Formula, Symmetry, Theory, Remark, Hole effective mass (harmonic mean over directions) [m_0]
trigonal AlB₂P₃, "P3m1, trigonal", PW91, doubtful: the gap is so narrow that the bands may be inverted, 0.366